Calculated properties

r²SCAN+rVV10 with HSE06 band edges predicts that Au on La's site in La3Au3Bi4 [I-43d] (in the growth that favours it most) has a formation energy with Fermi level in mid gap of 1.60 eV.

r²SCAN with HSE06 band edges gives a sulfur self-interstitial in Zn2OS [I-42d, No. 122] a zero phonon line (electron capture at charge +1) of 1.85 eV, a relaxation energy (electron capture at charge +1) of 0.46 eV, a mean phonon energy (electron capture at charge +1) of 45 meV, a lower bound on the Huang Rhys factor (electron capture at charge +1) of 10.3, a classical barrier to nonradiative capture (electron capture at charge +1) of 1.06 eV and an emission peak if radiative (electron capture at charge +1) of 1.39 eV.

r²SCAN+rVV10 gives the rhombohedral tungsten(IV) sulfide(0001) surface (terminated by S over W, from the bulk band edges) an electron affinity of 4.05 eV.

r2SCAN gives Rh2FeSb [I4/mmm] a site moments (Rh) of 0.25 μB and a site moments (Fe) of 3.21 μB.

r2SCAN predicts that a random substitutional alloy of ScGdO3 [Ia-3, No. 206] has an energy of formation of -3.75 eV/atom.

r²SCAN with HSE06 band edges predicts that a substitutional thulium impurity at the samarium site in Ti2Sm2O5S2 [I4/mmm, No. 139] has a unpaired electrons outside 4f shells (charge +1) of 1 and a unpaired electrons outside 4f shells (charge 0) of 0.00.

r2SCAN gives the GaPd5P(100) surface [P4/mmm, No. 123] (terminated by a half layer of Pd2Ga over Pd3P) a surface energy of 1.48 J/m2.

r²SCAN with HSE06 band edges gives a substitutional antimony impurity at the aluminum site in α-aluminium oxide [R-3c, No. 167] (at the chemical potential limit most favorable to the defect) (remark: further charges may be stable) a formation energy with Fermi level in mid gap of 3.81 eV.

r2SCAN predicts that the hafnium(IV) sulfide(100) surface [P21/m, No. 11] (terminated by 2 S over Hf, from the bulk band edges) has an electron affinity of 4.72 eV.

r²SCAN+rVV10 gives the AlCdSbSe(11-20) surface [R3m, No. 160] (terminated by AlCdSbSe over AlCdSbSe, from the bulk band edges) an ionization energy of 5.22 eV.

r²SCAN with HSE06 band edges gives the hydrogen interstitial in Nb2Li8O9 [P-1, No. 2] (at the chemical potential limit most favorable to the defect) a formation energy with Fermi level in mid gap of 0.48 eV.

r²SCAN+rVV10 predicts that the AlLa2Sb4(111) surface [P-4m2, No. 115] (terminated by La over Sb) has a work function of 3.72 eV.